CoNi₂Si₆ (P-3m1, trigonal), Si-site In (In_Si) (next to 4 Ni), with 16.7% indium / PBE / lattice constant a 3.855 Å / unit-cell parameter c 10.04 Å / mean dopant-site bond length (CN = 4) 2.590 Å / change in cell volume per atom 9.493 %
(100) TiSnO₄ surface (I-4m2, tetragonal), 3.8 Å thick layer / PBEsol / electron affinity (EA) 4.88 eV
ordered Ga₀.₆Al₀.₄Sb (R3m, rhombohedral) / PBE / E_form -0.16 eV/atom
Al5AsSbP3 (Pm) / AM05 / mean atomic volume 22.6 Å3/atom
BiTaNbGe₂Sb (Imm2, orthorhombic) / PBEsol / density ρ 10.77 g cm⁻³ / nearest-neighbor distance averaged over all atoms 2.757 Å / lattice constant a 5.296 Å / b 5.296 Å / unit-cell parameter c 16.50 Å / mean nearest-neighbour (NN) distance of niobium for a coordination number of 9 2.844 Å
TaMoS2Te2 (P3m1), P substituting for S (next to 3 Mo), 1 in 8 / PBE+D3(BJ) (remark: doubtful: the cells may differ in a second way, such as a distortion that only some of them made, so their differences needn't come from the stated change) / ΔE_sub 1.28 eV
ordered Sr₀.₇₅Ca₀.₂₅Si₂ (R32, rhombohedral), neutral native Si interstitial (Siᵢ), cell size N_atoms = 24 / r2SCAN / displacement d_max of the most displaced host atom 1.281 Å
(11-20) PtNiCuAl₂ surface (P3m1, trigonal), 6.1 Å thick layer / PBEsol / electron work function 4.72 eV
PbSbAsO₆ (P312, trigonal) / PBE / mean atomic volume 14.2 Å3/atom
(010) ordered NbAs₀.₅P₀.₅ surface (Imm2, orthorhombic), 6.9 Å thick layer / PBEsol / DOS within ~0.2 eV of E_F 0.591 states/eV per atom
(100) ordered PbS₀.₈Se₀.₂ surface (C2/m, monoclinic), 18.5 Å thick layer / PW91 (remark: doubtful: it includes the strain energy of another functional's geometry) / surface energy σ 0.39 J/m^2
(010) ordered Sn₀.₂Ge₀.₈Te surface (Cm, monoclinic), 6.3 Å thick layer / PBEsol (remark: doubtful: the cell's symmetry or starting geometry may have kept it from a lower structure) / E_vac − E_VBM 4.68 eV
(100) beta-NaFeO2-type zinc germanium dinitride surface, 13.6 Å thick layer / PBEsol+D3 / electron affinity (EA) 4.26 eV
Co2NiSi6 (Immm), (110) surface, 6.1 Å film / LDA / nearest-neighbor distance averaged over all atoms 2.265 Å / film thickness (nucleus to nucleus) 4.424 Å / separation of the closest pair of atoms 2.249 Å
Pb2HfTiO6 (Cm), neutral O vacancy (next to 1 Hf and 1 Ti), 30-atom cell / HSE06 (remark: doubtful) / computed width of the largest electronic gap close to E_F 1.714 eV
In3GaP4 (Amm2), Pb substituting for Ga, under -0.75% of biaxial strain in the (001) plane, 1 in 4 / LDA (remark: doubtful: it includes the strain energy of another functional's geometry) / ΔE_sub 1.53 eV
In₄TeSeS₂, neutral Te on the S site (Te_S) (site 1 of 2) in a sheet, cell size N_atoms = 32 / HSE06@PBE (remark: doubtful) / electron affinity (EA) 4.19 eV
hexagonal antiperovskite NaBa₃N, N-site O (O_N), on 1 of 6 sublattice sites / r2SCAN (remark: doubtful: the average over energy may be far from the value at the Fermi level itself, and can even change the other way) / DOS within ~0.4 eV of E_F 0.739 states/eV per atom
GeBiSbTe₄ (R3m, rhombohedral), 2D sheet, 1 layer thick / r2SCAN+rVV10 (remark: doubtful) / E_vac − E_VBM 5.25 eV
(10-10) 2H-carborundum surface, H-passivated thin film, t = 13.3 Å / PET-OMat-S (machine-learned potential) / E_surf with the bulk solid and H₂ molecules as reference states -0.154 J/m^2
Hf₂ZrNb₂S₁₀ (Cm, monoclinic), 2D sheet, 1 layer thick / PBE+D3(BJ) (remark: doubtful) / DOS within ~0.2 eV of E_F 0.340 states/eV per atom
CuAg₂TeS₃Cl (Cm, monoclinic) / PBE / E_form -0.20 eV/atom
LaRu₂Si₂ (I4/mmm, tetragonal), neutral vacancy on the Si sublattice (V_Si), cell size N_atoms = 25 / rev-vdW-DF2 / DOS within ~0.4 eV of E_F 0.619 states/eV per atom
(010) NbVO₅ surface (Cm, monoclinic), 5.6 Å thick layer / SCAN (remark: doubtful: it includes the strain energy of another functional's geometry) / surface energy σ 0.56 J/m^2
Hf₃Se₅S (P31m, trigonal), 2D sheet, 1 layer thick / PBE0@PBE / computed direct band gap 3.169 eV
PtSi, (010) film, about 7 Å thick / r2SCAN / electron work function 4.94 eV
ordered GaP₀.₅Sb₀.₅ (R3m, rhombohedral), neutral vacancy on the Ga sublattice (V_Ga) (next to 3 P and 1 Sb), cell size N_atoms = 32 / LDA (remark: doubtful) / total spin moment m_s of the cell 0.087 Bohr magnetons / maximum spin magnetic moment on a single atom 0.011 Bohr magnetons
(010) ordered Sn₀.₅Si₀.₅O₂ surface (Cmmm, orthorhombic), 16.1 Å thick layer / HSE06@PBE / electron affinity (EA) 5.06 eV
SiGe (R3m), P substituting for Ge (site 2 of 7), 14.3% P / r2SCAN / lattice constant a 3.928 Å / unit-cell parameter c 65.92 Å / mean dopant-site bond length (CN = 4) 2.348 Å / change in cell volume per atom -1.740 %
(010) WNbO₄ surface (Cmmm, orthorhombic), 7.0 Å thick layer / PBEsol / electron work function 5.26 eV
(11-20) WCo surface (P-6m2, hexagonal), 8.1 Å thick layer / r2SCAN / total magnetic moment per atom 0.60 μ_B/atom
MoCoAl₁₀ (R-3, rhombohedral), Al-site Zn (Zn_Al) (next to 9 Al and 3 Co), with 2.5% zinc / LDA / DOS within ~0.4 eV of E_F 0.456 states/eV per atom